cerium manganese oxide (Ce4Mn4O11) in Pm; r²SCAN+U (remark: the magnetic order is undecided); magnetic moment 0.21 Bohr magnetons per atom
Ta-Mo-Fe compound Ta6Mo5Fe in Immm; r²SCAN (remark: the magnetic order is undecided); magnetic moment 0.00 Bohr magnetons per atom
lutetium ruthenium germanide (LuRuGe2) in Pbam; r²SCAN; magnetic moment 0.00 Bohr magnetons per atom
W-Mo compound WMo3 in Fm-3m; r²SCAN; magnetic moment 0.00 Bohr magnetons per atom
Au2I3Br in P-1; r²SCAN+rVV10; magnetic moment 0.00 Bohr magnetons per atom
yttrium gallium arsenide (Y2GaAs) in Cmcm; r²SCAN; magnetic moment 0.00 Bohr magnetons per atom
defect chalcopyrite CdGa2Se4; r²SCAN; magnetic moment 0.00 Bohr magnetons per atom
rhombohedral SbI3; r²SCAN+rVV10; magnetic moment 0.00 Bohr magnetons per atom
strontium bismuth tungsten oxide (SrBi2W4O16) in C2/c; r²SCAN+rVV10; magnetic moment 0.00 Bohr magnetons per atom
gold gallium oxide (AuGaO2) in R-3m; r²SCAN; magnetic moment 0.00 Bohr magnetons per atom
magnesium iron oxide (Mg3FeO4) in C2/m; r²SCAN+U; magnetic moment 0.00 Bohr magnetons per atom
Co-Al compound Co2Al9 in P21/c; r²SCAN; magnetic moment 0.00 Bohr magnetons per atom
titanium iridium oxide (Ti3IrO) in Cmcm; r²SCAN; magnetic moment 0.00 Bohr magnetons per atom
rubidium cobalt oxide (Rb8Co3O8) in I-4; r²SCAN (remark: the magnetic order is undecided); magnetic moment 0.58 Bohr magnetons per atom
barium chromium oxide (Ba3CrO6) in Cmc21; HSE06; magnetic moment 0.00 Bohr magnetons per atom
Al2Si2O5(OH)4 in P1; r²SCAN+rVV10; magnetic moment 0.00 Bohr magnetons per atom